Relaxed structures from a DFT study of La at the Σ9 (114)[1-10] symmetric tilt grain boundary in bcc Mo

They can include metastable forms and reference structures, such as a clean host or a free molecule. Learned potentials proposed many of the starting structures, and made any amorphous part.

A slab (LaMo143), relaxed in r2SCAN with the first 20 atoms held:
144
Lattice="8.9117 0 0 0 9.4523 0 0 0 38.85" pbc="T T F"
Mo 3.34 0.533 18.124
Mo 7.796 0.533 18.124
Mo 1.112 5.259 18.124
Mo 5.568 5.259 18.124
Mo 3.34 3.082 18.81
Mo 7.796 3.082 18.81
Mo 1.112 7.808 18.81
Mo 5.568 7.808 18.81
Mo 1.112 3.729 20.151
Mo 5.568 3.729 20.151
Mo 3.34 8.455 20.151
Mo 7.796 8.455 20.151
Mo 1.112 1.107 20.379
Mo 5.568 1.107 20.379
Mo 3.34 5.833 20.379
Mo 7.796 5.833 20.379
Mo 3.34 3.213 21.536
Mo 7.796 3.213 21.536
Mo 1.112 7.939 21.536
Mo 5.568 7.939 21.536
Mo 1.112 1.05 6.497
Mo 5.567 1.05 6.497
Mo 3.339 5.776 6.497
Mo 7.795 5.776 6.497
Mo 1.11 3.508 7.136
Mo 5.566 3.508 7.136
Mo 3.338 8.235 7.136
Mo 7.794 8.235 7.136
Mo 3.338 1.496 7.759
Mo 7.794 1.496 7.759
Mo 1.11 6.222 7.759
Mo 5.566 6.222 7.759
Mo 3.339 4.136 8.453
Mo 7.795 4.136 8.454
Mo 1.111 8.862 8.454
Mo 5.567 8.862 8.454
Mo 1.111 2.075 9.287
Mo 5.567 2.075 9.287
Mo 3.339 6.801 9.287
Mo 7.795 6.801 9.287
Mo 1.11 4.683 10.005
Mo 5.566 4.683 10.005
Mo 3.338 9.409 10.005
Mo 7.794 9.409 10.005
Mo 3.339 2.57 10.749
Mo 7.795 2.57 10.749
Mo 1.111 7.296 10.749
Mo 5.567 7.296 10.749
Mo 1.111 0.455 11.473
Mo 5.567 0.455 11.473
Mo 3.339 5.181 11.473
Mo 7.795 5.181 11.473
Mo 1.111 3.089 12.247
Mo 5.567 3.089 12.247
Mo 3.339 7.815 12.248
Mo 7.795 7.815 12.248
Mo 3.339 0.99 12.961
Mo 7.795 0.99 12.961
Mo 1.111 5.716 12.961
Mo 5.567 5.716 12.961
Mo 3.339 3.628 13.724
Mo 7.795 3.628 13.724
Mo 1.111 8.354 13.724
Mo 5.567 8.354 13.724
Mo 1.111 1.517 14.447
Mo 5.567 1.517 14.447
Mo 3.34 6.243 14.447
Mo 7.795 6.243 14.447
Mo 1.112 4.141 15.204
Mo 5.568 4.141 15.204
Mo 3.34 8.867 15.204
Mo 7.796 8.867 15.204
Mo 3.341 2.019 15.926
Mo 7.796 2.019 15.926
Mo 1.113 6.745 15.926
Mo 5.569 6.745 15.926
Mo 3.341 4.676 16.702
Mo 7.797 4.676 16.703
Mo 1.113 9.402 16.703
Mo 5.569 9.402 16.703
Mo 1.113 2.556 17.425
Mo 5.569 2.556 17.425
Mo 3.341 7.282 17.423
Mo 7.797 7.282 17.424
Mo 3.34 0.649 22.17
Mo 7.796 0.649 22.166
Mo 1.113 5.375 22.16
Mo 5.568 5.375 22.161
Mo 1.113 2.687 22.933
Mo 5.569 2.687 22.933
Mo 3.341 7.411 22.926
Mo 7.797 7.411 22.931
Mo 1.114 0.086 23.629
Mo 5.567 0.085 23.629
Mo 3.341 4.809 23.64
Mo 7.797 4.81 23.635
Mo 3.34 2.157 24.424
Mo 7.796 2.155 24.422
Mo 1.111 6.883 24.42
Mo 5.569 6.883 24.42
Mo 1.112 4.281 25.125
Mo 5.569 4.281 25.127
Mo 3.34 9.005 25.141
Mo 7.796 9.007 25.131
Mo 1.113 1.651 25.886
Mo 5.567 1.651 25.885
Mo 3.34 6.375 25.874
Mo 7.796 6.377 25.884
Mo 3.34 3.751 26.619
Mo 7.796 3.757 26.607
Mo 1.116 8.49 26.598
Mo 5.564 8.49 26.598
Mo 3.34 1.129 27.398
Mo 7.795 1.121 27.388
Mo 1.117 5.844 27.385
Mo 5.562 5.844 27.384
Mo 1.123 3.237 28.093
Mo 5.556 3.237 28.094
Mo 3.339 7.97 28.116
Mo 7.795 7.954 28.096
Mo 1.108 0.623 28.839
Mo 5.57 0.623 28.838
Mo 3.339 5.354 28.835
Mo 7.795 5.335 28.854
Mo 7.796 2.723 29.57
Mo 1.105 7.453 29.556
Mo 5.574 7.453 29.556
Mo 3.34 2.712 29.659
Mo 3.34 0.05 30.382
Mo 7.795 0.056 30.386
Mo 1.105 4.808 30.387
Mo 5.575 4.807 30.387
Mo 1.053 2.17 31.057
Mo 5.626 2.171 31.057
Mo 3.34 6.87 31.093
Mo 7.795 6.873 31.093
Mo 7.795 4.199 31.733
Mo 3.341 4.315 31.679
Mo 1.113 8.906 31.679
Mo 5.568 8.906 31.678
Mo 7.796 1.732 32.355
Mo 1.106 6.426 32.358
Mo 5.575 6.429 32.359
La 3.34 1.638 33.12

A slab (LaMo143), relaxed in r2SCAN with the first 20 atoms held:
144
Lattice="8.9117 0 0 0 9.4523 0 0 0 38.85" pbc="T T F"
Mo 3.34 0.533 18.124
Mo 7.796 0.533 18.124
Mo 1.112 5.259 18.124
Mo 5.568 5.259 18.124
Mo 3.34 3.082 18.81
Mo 7.796 3.082 18.81
Mo 1.112 7.808 18.81
Mo 5.568 7.808 18.81
Mo 1.112 3.729 20.151
Mo 5.568 3.729 20.151
Mo 3.34 8.455 20.151
Mo 7.796 8.455 20.151
Mo 1.112 1.107 20.379
Mo 5.568 1.107 20.379
Mo 3.34 5.833 20.379
Mo 7.796 5.833 20.379
Mo 3.34 3.213 21.536
Mo 7.796 3.213 21.536
Mo 1.112 7.939 21.536
Mo 5.568 7.939 21.536
Mo 1.112 1.047 6.497
Mo 5.567 1.047 6.497
Mo 3.34 5.773 6.497
Mo 7.795 5.773 6.497
Mo 1.11 3.506 7.136
Mo 5.566 3.506 7.136
Mo 3.338 8.232 7.136
Mo 7.794 8.232 7.136
Mo 3.338 1.493 7.759
Mo 7.794 1.493 7.759
Mo 1.11 6.219 7.759
Mo 5.566 6.219 7.759
Mo 3.339 4.134 8.454
Mo 7.795 4.134 8.454
Mo 1.111 8.86 8.454
Mo 5.567 8.86 8.454
Mo 1.111 2.073 9.287
Mo 5.567 2.073 9.287
Mo 3.339 6.799 9.287
Mo 7.795 6.799 9.287
Mo 1.11 4.68 10.006
Mo 5.566 4.68 10.006
Mo 3.338 9.406 10.006
Mo 7.794 9.406 10.005
Mo 3.339 2.568 10.75
Mo 7.795 2.567 10.75
Mo 1.111 7.294 10.75
Mo 5.567 7.294 10.75
Mo 1.111 0.453 11.473
Mo 5.567 0.453 11.474
Mo 3.339 5.179 11.474
Mo 7.795 5.179 11.474
Mo 1.111 3.087 12.248
Mo 5.567 3.087 12.248
Mo 3.34 7.813 12.248
Mo 7.795 7.813 12.248
Mo 3.339 0.988 12.961
Mo 7.795 0.988 12.961
Mo 1.111 5.715 12.961
Mo 5.567 5.715 12.961
Mo 3.34 3.626 13.724
Mo 7.795 3.626 13.724
Mo 1.111 8.353 13.724
Mo 5.567 8.353 13.724
Mo 1.112 1.515 14.448
Mo 5.568 1.515 14.448
Mo 3.34 6.241 14.448
Mo 7.795 6.241 14.448
Mo 1.112 4.139 15.204
Mo 5.568 4.139 15.204
Mo 3.34 8.865 15.204
Mo 7.796 8.866 15.204
Mo 3.341 2.018 15.926
Mo 7.797 2.018 15.926
Mo 1.113 6.744 15.926
Mo 5.569 6.744 15.926
Mo 3.341 4.675 16.703
Mo 7.797 4.675 16.703
Mo 1.113 9.401 16.703
Mo 5.569 9.401 16.703
Mo 1.113 2.555 17.424
Mo 5.569 2.555 17.424
Mo 3.341 7.281 17.425
Mo 7.797 7.282 17.426
Mo 3.34 0.648 22.166
Mo 7.796 0.651 22.16
Mo 1.113 5.374 22.166
Mo 5.567 5.374 22.167
Mo 1.112 2.686 22.932
Mo 5.569 2.685 22.931
Mo 3.341 7.408 22.937
Mo 7.796 7.409 22.941
Mo 1.113 0.088 23.624
Mo 5.568 0.088 23.625
Mo 3.34 4.808 23.632
Mo 7.796 4.809 23.633
Mo 3.339 2.157 24.42
Mo 7.795 2.157 24.43
Mo 1.112 6.881 24.419
Mo 5.567 6.881 24.419
Mo 1.109 4.28 25.135
Mo 5.57 4.28 25.135
Mo 3.339 9.008 25.128
Mo 7.795 9.006 25.121
Mo 1.11 1.656 25.886
Mo 5.568 1.655 25.886
Mo 3.338 6.37 25.899
Mo 7.795 6.366 25.904
Mo 3.339 3.761 26.613
Mo 7.794 3.762 26.61
Mo 1.108 8.49 26.583
Mo 5.569 8.49 26.584
Mo 3.338 1.123 27.373
Mo 7.794 1.131 27.394
Mo 1.102 5.839 27.384
Mo 5.575 5.841 27.384
Mo 1.107 3.241 28.115
Mo 5.569 3.241 28.115
Mo 7.794 7.941 28.074
Mo 3.338 7.953 28.096
Mo 1.12 0.621 28.836
Mo 5.554 0.622 28.835
Mo 3.338 5.334 28.874
Mo 7.793 5.315 28.922
Mo 1.109 7.445 29.532
Mo 5.566 7.446 29.532
Mo 3.338 2.734 29.581
Mo 7.794 2.744 29.627
Mo 7.794 0.018 30.29
Mo 3.337 0.079 30.367
Mo 1.142 4.825 30.391
Mo 5.533 4.825 30.393
Mo 1.068 2.127 31.078
Mo 5.607 2.125 31.077
Mo 3.338 6.904 31.084
Mo 7.794 6.951 31.098
Mo 3.338 4.131 31.729
Mo 1.125 8.97 31.721
Mo 5.55 8.97 31.72
Mo 7.795 1.204 32.339
Mo 3.338 1.664 32.336
Mo 1.167 6.533 32.344
Mo 5.509 6.533 32.345
La 7.794 4.193 32.689

A slab (LaMo143), relaxed in r2SCAN with the first 20 atoms held:
144
Lattice="8.9117 0 0 0 9.4523 0 0 0 38.85" pbc="T T F"
Mo 3.34 0.533 18.124
Mo 7.796 0.533 18.124
Mo 1.112 5.259 18.124
Mo 5.568 5.259 18.124
Mo 3.34 3.082 18.81
Mo 7.796 3.082 18.81
Mo 1.112 7.808 18.81
Mo 5.568 7.808 18.81
Mo 1.112 3.729 20.151
Mo 5.568 3.729 20.151
Mo 3.34 8.455 20.151
Mo 7.796 8.455 20.151
Mo 1.112 1.107 20.379
Mo 5.568 1.107 20.379
Mo 3.34 5.833 20.379
Mo 7.796 5.833 20.379
Mo 3.34 3.213 21.536
Mo 7.796 3.213 21.536
Mo 1.112 7.939 21.536
Mo 5.568 7.939 21.536
La 1.113 3.545 6.17
Mo 1.116 0.536 6.518
Mo 5.568 1.003 6.516
Mo 3.404 5.879 6.507
Mo 7.735 5.88 6.506
Mo 5.569 3.471 7.119
Mo 3.36 8.318 7.127
Mo 7.777 8.32 7.128
Mo 3.294 1.474 7.777
Mo 7.842 1.473 7.778
Mo 1.113 6.303 7.752
Mo 5.569 6.254 7.769
Mo 3.374 4.176 8.464
Mo 7.764 4.176 8.463
Mo 5.568 8.881 8.493
Mo 1.113 8.817 8.572
Mo 1.113 2.091 9.222
Mo 5.569 2.081 9.266
Mo 3.34 6.792 9.318
Mo 7.797 6.792 9.318
Mo 1.112 4.659 9.931
Mo 5.568 4.68 9.978
Mo 3.352 9.42 10.018
Mo 7.784 9.42 10.019
Mo 3.338 2.586 10.741
Mo 7.799 2.587 10.741
Mo 1.113 7.287 10.781
Mo 5.568 7.299 10.759
Mo 1.113 0.477 11.469
Mo 5.569 0.471 11.49
Mo 3.333 5.186 11.478
Mo 7.806 5.188 11.478
Mo 1.112 3.099 12.234
Mo 5.569 3.099 12.232
Mo 3.337 7.827 12.262
Mo 7.799 7.827 12.262
Mo 1.113 5.714 12.942
Mo 5.568 5.717 12.948
Mo 3.34 1.003 12.96
Mo 7.797 1.003 12.961
Mo 3.338 3.634 13.725
Mo 7.799 3.634 13.725
Mo 1.113 8.358 13.737
Mo 5.569 8.362 13.73
Mo 1.112 1.521 14.441
Mo 5.568 1.522 14.453
Mo 3.343 6.247 14.453
Mo 7.795 6.247 14.453
Mo 1.114 4.143 15.202
Mo 5.569 4.139 15.203
Mo 3.342 8.872 15.21
Mo 7.796 8.872 15.209
Mo 3.34 2.021 15.926
Mo 7.798 2.022 15.927
Mo 1.113 6.746 15.919
Mo 5.57 6.746 15.922
Mo 3.341 4.679 16.705
Mo 7.797 4.679 16.704
Mo 1.113 9.405 16.708
Mo 5.569 9.404 16.703
Mo 1.113 2.558 17.42
Mo 5.569 2.558 17.426
Mo 3.341 7.284 17.427
Mo 7.797 7.284 17.427
Mo 3.34 0.647 22.167
Mo 7.796 0.647 22.167
Mo 1.112 5.374 22.167
Mo 5.568 5.374 22.167
Mo 1.113 2.685 22.931
Mo 5.569 2.684 22.931
Mo 3.341 7.41 22.932
Mo 7.797 7.41 22.932
Mo 1.113 0.084 23.63
Mo 5.568 0.084 23.63
Mo 3.341 4.81 23.63
Mo 7.796 4.81 23.63
Mo 3.339 2.155 24.423
Mo 7.795 2.155 24.423
Mo 1.111 6.881 24.423
Mo 5.567 6.881 24.423
Mo 1.111 4.278 25.135
Mo 5.567 4.278 25.135
Mo 3.339 9.005 25.135
Mo 7.795 9.005 25.135
Mo 1.111 1.647 25.885
Mo 5.567 1.647 25.885
Mo 3.339 6.373 25.885
Mo 7.795 6.373 25.885
Mo 3.339 3.757 26.596
Mo 7.795 3.757 26.596
Mo 1.111 8.483 26.596
Mo 5.567 8.483 26.596
Mo 3.339 1.114 27.388
Mo 7.795 1.114 27.388
Mo 1.111 5.84 27.388
Mo 5.567 5.84 27.388
Mo 1.111 3.23 28.105
Mo 5.566 3.23 28.105
Mo 3.338 7.957 28.105
Mo 7.794 7.957 28.105
Mo 1.11 0.618 28.847
Mo 5.565 0.618 28.847
Mo 3.338 5.344 28.848
Mo 7.793 5.344 28.848
Mo 3.339 2.736 29.562
Mo 7.795 2.736 29.562
Mo 1.111 7.463 29.562
Mo 5.567 7.463 29.562
Mo 3.339 0.07 30.402
Mo 7.795 0.07 30.402
Mo 1.111 4.797 30.401
Mo 5.567 4.797 30.401
Mo 1.111 2.156 31.094
Mo 5.566 2.156 31.094
Mo 3.338 6.882 31.094
Mo 7.794 6.882 31.094
Mo 3.337 4.173 31.713
Mo 7.793 4.173 31.713
Mo 1.109 8.9 31.713
Mo 5.565 8.899 31.713
Mo 3.338 1.715 32.356
Mo 7.794 1.715 32.356
Mo 1.11 6.441 32.356
Mo 5.566 6.441 32.356
